Simulation summary

Formula	Space group	System	Theory	Result	expt.
GaNi3Pt4	I4/mmm, #139	(116) surface plane	r2SCAN meta-GGA	work function 4.79 eV	-
GeIn2S	I-42d, #122	-	HSEsol	magnetic moment 0.00 μB per atom	-
LuWO4	P2/c	-	r²SCAN+rVV10	magnetic moment 0.00 μB per atom	-
Co2Si2U	I4/mmm, #139	(001) surface plane	RPBE	N adsorption energy (RPBE) -1.53 eV; O adsorption energy (RPBE) -2.10 eV; RPBE adsorption energy difference E_ads(N) − E_ads(O) 0.57 eV	-
HfMo7S16	Cm	-	r²SCAN+D4	calculated density 5.12 g/cc; energy relative to competing phases 71 meV per atom	-
tetragonal BiClO	-	non-spin-polarized	r²SCAN+rVV10	calculated density 7.76 g/cc; cohesive energy (E_coh) 3.74 eV atom⁻¹	BiClO (bismoclite, P4/nmm): density 7.72 g/cm³
Cd(C6H4N5)2·2H2O	P21/c, #14	(11-1) surface plane	band alignment in G0W0 (on r²SCAN's bands)	ionisation potential of the most stable crystal face from one-shot GW 8.50 eV; G0W0 electron affinity of the most stable surface 2.85 eV	-
AuCu15N32P16	I-4, #82	-	r2SCAN meta-GGA	bulk modulus B 219 GPa	-
Rh2AgZn3	P4/mmm	-	r²SCAN+rVV10	magnetic moment 0.00 μB per atom	-
CNb2	P-3m1, #164	interstitial S	r2SCAN meta-GGA	change in total cell magnetisation on addition of one sulfur atom 0.00 μB	-
As2Ga3LiTe2	P-4m2, #115	(001) surface plane	r2SCAN meta-GGA	VBM depth below vacuum 3.42 eV	-
Au2Mg3Sc	Pmc21, #26	-	r2SCAN meta-GGA	atomic volume 19.7 Å3/atom	-